{"formula": "an extra Hf atom in amorphous WN", "case": "relaxed from the largest voids, mean over sites", "xc": "RPBE on r²SCAN geometries", "remark": "not checked against measurements; a learned potential made the glass; the glass settled further at some sites", "incorporation energy with respect to bulk Hf [eV]": -1.68}
{"formula": "single Cl atom on a pristine freestanding 1H-WS2 monolayer", "case": "at the top of the permeation barrier", "xc": "HSE06-D3(BJ) on r²SCAN+rVV10 geometries", "M_tot (spin) [Bohr magnetons]": 1, "calculated Γ-point band gap (81-atom sheet supercell) [eV]": 0.59}
{"formula": "polar orthorhombic HfO2 with Zr substituting for 75% of the cations", "case": "cell and ions relaxed to zero stress, single Zr24Hf8O64 SQS cell, single-domain state, 1 along the long axis, 3 along P measured from the fluorite phase", "xc": "DFT (LDA)", "remark": "not checked against measurements", "elastic modulus C44 [GPa]": 89, "elastic modulus C55 [GPa]": 96, "elastic modulus C66 [GPa]": 135}
{"formula": "Ir", "sg": "Fm-3m", "case": "suspended (100)-oriented film, 4.04 nm in thickness,, 21-atomic-layer film with current flowing along [011] at 300 K", "xc": "RPBE on rescaled r²SCAN geometries", "remark": "not checked against measurements; a lower magnetic state may have been missed", "Sharvin conductance per unit width with EF shifted by -0.2 eV [G₀/nm]": 85.2, "Sharvin conductance per unit width with EF shifted by -0.1 eV [G₀/nm]": 85.6, "Sharvin conductance per unit width with EF shifted by +0.1 eV [G₀/nm]": 89.8, "Sharvin conductance per unit width with EF shifted by +0.2 eV [G₀/nm]": 91.1}
{"formula": "Ge substituting for Al at the 180° domain wall on (10-10) in wurtzite AlN", "case": "inversion boundary IDB* with zigzag structure, defect with q = +1, periodic wall area 185 Å² per defect, wall moved without bending", "xc": "r²SCAN on r²SCAN+rVV10 geometries", "remark": "not checked against measurements", "ΔE‡ for motion of the undefected domain wall, same area of wall [eV]": 6.017}
{"formula": "gas-phase reaction Co(acac)(C4H6) → Co(C4H6) + acac", "case": "C4H6: butadiene, acac: acetylacetonato", "xc": "a collision-limit estimate on ωB97M(2)//PBE0-D3(BJ)", "remark": "not checked against measurements; a ground state's spin is unsure", "upper-bound log10 k(p→∞) at 200 °C, with k in s⁻¹": -29.8, "upper-bound log10 k(p→∞) at 300 °C, with k in s⁻¹": -21.0, "upper-bound log10 k(p→∞) at 400 °C, with k in s⁻¹": -14.8}
{"formula": "I4Mo", "sg": "Cmc21", "xc": "rev-vdW-DF2", "remark": "open d shells are described poorly without a U", "energy of a P2/c polymorph relative to this structure [eV atom⁻¹]": 0.027, "energy of a P-31m polymorph relative to this structure [eV atom⁻¹]": 0.025}
{"formula": "freestanding (001)-oriented brookite (Pbca) TiO2 film 5 cation layers thick", "case": "indices defined for lattice constants 9.2, 5.4, 5.1 Å, nothing adsorbed", "xc": "one-shot HSE06 on r²SCAN+rVV10 orbitals and geometries", "remark": "not checked against measurements", "surface energy γ (mean of both faces) [J m-2]": 0.94}
{"formula": "B3Os2", "sg": "P63/mmc", "case": "structure optimized with r2SCAN", "xc": "r²SCAN + SOC + Boltzmann transport with a constant mean free path", "remark": "not checked against measurements", "Δρ⊥/ρ0 (orbital, averaged over three axes, Bλ = 100 T·nm) [%]": 0.36, "Δρ⊥/ρ0 (orbital, averaged over three axes, Bλ = 1000 T·nm) [%]": 18, "relative resistivity change from orbital motion in a longitudinal magnetic field, averaged over three axes at Bℓ = 100 T nm [%]": 0.092, "relative resistivity change from orbital motion in a longitudinal magnetic field, averaged over three axes at Bℓ = 1000 T nm [%]": 3.2}
{"formula": "CoSi2", "sg": "Fm-3m", "case": "CaF2 prototype, biaxial strain εxx = εyy > 0 with σzz = 0, z normal to (100)", "xc": "DFT-r2SCAN", "remark": "past the first instability in r2SCAN", "frequency of the softest non-translational phonon mode in a small supercell under 14% biaxial strain (negative values denote imaginary modes) [THz]": -1.68, "frequency of the softest non-translational phonon mode in a small supercell under 16% biaxial strain (negative values denote imaginary modes) [THz]": -3.33, "frequency of the softest non-translational phonon mode in a small supercell under 18% biaxial strain (negative values denote imaginary modes) [THz]": -4.41, "frequency of the softest non-translational phonon mode in a small supercell under 20% biaxial strain (negative values denote imaginary modes) [THz]": -5.18}
{"formula": "Ga2MgSc2", "sg": "P4/mbm", "case": "structure optimized with r2SCAN", "xc": "HSE06 + Boltzmann transport with a constant mean free path", "remark": "the same calculation in r2SCAN missed its lab check", "295 K ordinary Hall coeff. (low field, B along a, − for electrons, + for holes) [×10⁻¹⁰ m³/C]": 2.46, "normal Hall coefficient at 295 K in a weak magnetic field parallel to c (negative for n-type conduction) [×10⁻¹⁰ m³/C]": -5.33, "ordinary RH at 295 K (low-field limit, directional average, negative if electron-like) [×10⁻¹⁰ m³/C]": -0.136}
{"formula": "the gas-phase reaction PH2(OMe) → PH3 + HCHO", "xc": "r²SCAN-D4//PBE0-D3(BJ)", "remark": "not checked against measurements", "reaction enthalpy change, ΔH_rxn (298 K) [kJ mol⁻¹]": 84.4}